Calculated properties

When a (100)-oriented surface of BaIr2As2 (barium iridium arsenide) in I4/mmm (slab thickness = 8.1 Å) is calculated with DFT (PBEsol), the surface energy is 1.0 J/m².
We ran DFT (r2SCAN) on Sc4SbTe3S in Cm and found that its density is 5.058 g/cm³, its mean distance to the nearest neighbour is 2.786 Å, its lattice constant a is 13.50 Å, its lattice constant b is 4.004 Å, its lattice constant c is 9.940 Å and its β of the conventional cell is 118.9 °.
We ran DFT (r2SCAN) on germanium at the aluminum position (site 2 of 3) in ordered Ga0.625Al0.375Sb in Cm (sublattice concentration 1/6) and found that its theoretical gap between filled and empty levels is 0.000 eV.
We ran DFT (PBEsol) on the Fe-Co-Pt compound FeCo2Pt in I-4m2 and found that its elastic constant C12 is 196.9 GPa, its elastic constant C13 is 187.9 GPa, its elastic constant C33 is 340.9 GPa, its elastic constant C44 is 137.4 GPa, its largest spin moment on one atom is 2.736 μB and its Poisson's ratio (Hill average) is 0.305.
We ran PBEsol+DMFT on the (100) Sr2MnO3Cl surface in P4/nmm (slab thickness = 5.8 Å) and found that its largest lasting moment of a d shell in the paramagnet is 3.918 μB and its largest instantaneous moment of a d shell is 4.005 μB.
When the (11-20) surface of BaReF6 in R-3m (11.2 Å film) is calculated with hybrid DFT (HSE06), the surface energy is 0.2 J/m².
When the Ti-V-Mn compound TiV2Mn in Immm is calculated with DFT (r2SCAN), the formation energy is -0.1 eV per atom.
We ran DFT (PBEsol) on hafnium at the lanthanum position in La-Pt-Bi compound La3Pt3Bi4 in I-43d (doped with 8.33% hafnium) and found that its lattice constant a is 10.06 Å, its mean distance from the doped site to its 12 nearest neighbours is 3.239 Å and its change in volume per atom is -1.165 %.
When hafnium at the tin position in TiSnSe4 (titanium tin selenide) in P-3m1 (sublattice concentration 1/8) is calculated with optB88-vdW (remark: doubtful: it includes the strain energy of another functional's geometry), the substitution energy is -3.2 eV.
When NbSiC2 in Pmn21 is calculated with DFT (PBEsol), the density of states within about 0.4 eV of the Fermi level is 0.446 states/eV per atom.
When a neutral sulfur vacancy (site 1 of 5) in ordered W0.75Mo0.25S1.25Te0.75 in P3m1 (36-atom cell, chemical potentials of the pure elements) is calculated with SevenNet-l3i5 (machine-learned potential) (remark: doubtful: it includes the strain energy of another functional's geometry), the formation energy is 3.1 eV.
When titanium at the zirconium position (site 2 of 3) in Zr5N2 (zirconium nitride) in P-1 (sublattice concentration 1/20) is calculated with r2SCAN+SOC (remark: doubtful: it includes the strain energy of another functional's geometry), the substitution energy is 0.2 eV.
We ran PBEsol+D3(BJ) on zinc at the indium position in KInO2 (potassium indium oxide) in R-3m (sublattice concentration 1/7) and found that its net spin moment of the cell is 1 μB and its largest spin moment on one atom is 0.124 μB.
We ran r2SCAN+SOC on a neutral lanthanum vacancy in La2Cr2C3 (lanthanum chromium carbide) in C2/m (28-atom cell, chemical potentials of the pure elements) (remark: doubtful: it includes the strain energy of another functional's geometry) and found that its formation energy is 2.5 eV.
When the (11-20) ordered GeS0.5Se0.25Te0.25 surface in R3m (slab thickness = 7.8 Å) is calculated with DFT (r2SCAN), the electron affinity is 3.9 eV.
We ran PET-OMat-S (machine-learned potential) on a neutral hafnium vacancy in Hf-Cu-Zn compound HfCu4Zn in F-43m (24-atom cell, chemical potentials of the pure elements) and found that its formation energy is 2.3 eV.
We ran DFT (LDA) on the neutral calcium self-interstitial in CaAg4P2 (calcium silver phosphide) in Cmmm (35-atom cell, chemical potentials of the pure elements) (remark: doubtful: it includes the strain energy of another functional's geometry) and found that its formation energy is 1.8 eV.
When the (10-10) surface of Zr2Ni4ZnAl in P-3m1 (14.1 Å film) is calculated with HISS, the density of states within about 0.2 eV of the Fermi level is 0.442 states/eV per atom.
We ran HSEsol on a (11-20)-oriented surface of Ba-Ga compound BaGa in P6_3/mmc (slab thickness = 16.8 Å) (remark: doubtful: it includes the strain energy of another functional's geometry) and found that its surface energy is 0.6 J/m².
When a thin film exposing the (0001) face of Cr-Pd-Cu compound CrPd3Cu3 (roughly 11 angstroms thick, using the ordered phase's crystallographic axes, outermost chromium atoms replaced by titanium) is calculated with DFT (PBEsol), the work function is 4.9 eV.
We ran r2SCAN+rVV10 on a (11-20)-oriented surface of Fe-Co-Ni compound FeCoNi2 in P-3m1 (slab thickness = 6.2 Å) (remark: doubtful: it includes the strain energy of another functional's geometry) and found that its surface energy is 2.8 J/m².
When a neutral lanthanum vacancy in La2PdNi3As4 (lanthanum palladium nickel arsenide) in P-4m2 (30-atom cell, chemical potentials of the pure elements) is calculated with SevenNet-l3i5 (machine-learned potential), the formation energy is 4.0 eV.
We ran DFT (r2SCAN) on a neutral indium vacancy in ordered In0.25Ga0.5Al0.25Sb in P-42m (32 atoms/cell) and found that its mean outward shift of the defect site's first shell of neighbours is -0.342 Å and its largest shift of a host atom is 0.363 Å.
We ran DFT (PBEsol) on the Mg-Y-Rh compound MgYRh in P-62m and found that its theoretical band gap is 0.0 eV.
When a (100)-oriented surface of Pt-Al compound Pt2Al in Pnma (slab thickness = 10.8 Å) is calculated with r2SCAN+SOC, the work function is 4.7 eV.
When a (001)-oriented surface of W-Mo compound W2Mo13 in P-1 (slab thickness = 12.8 Å) is calculated with hybrid DFT (HSE06) (remark: doubtful: a label or description may not fit the structure that was computed), the density of states within about 0.2 eV of the Fermi level is 0.503 states/eV per atom.
When the (010) surface of HgZn2S3 in Fdd2 (17.6 Å film) is calculated with Stillinger-Weber (force field), the surface energy is 0.9 J/m².
We ran PBEsol+U on Rb6Ag3Cr3Se2Cl16 in P1 (long dopant–dopant distance) (remark: doubtful: the run may have ended in a false, metastable or unconverged electronic or spin state) and found that its net spin moment of the cell is 11 μB.
We ran DFT (PBEsol) on the (11-20) ordered Sn0.5Si1.5GeC surface in P3m1 (slab thickness = 9.0 Å) and found that its electron affinity is 4.6 eV.
When Lu substituting for Ti (11-fold site) in Ti2Sn in P63/mmc (25% Lu) is calculated with hybrid DFT (HSE06), the density of states within about 0.4 eV of the Fermi level is 0.664 states/eV per atom.
We ran DFT (r2SCAN) on the Ti-In-Ag-Al compound Ti2In2AgAl3 in Pmmm and found that its density of states within about 0.4 eV of the Fermi level is 0.390 states/eV per atom and its energy of mixing from Ti2Ag3Al3 and Ti2In3Al3 in the Pmmm structure is -87 meV/atom.
We ran HLE17 on the (10-11) surface of HfCu2 in P6/mmm (15.6 Å film) and found that its density of states within about 0.2 eV of the Fermi level is 0.658 states/eV per atom.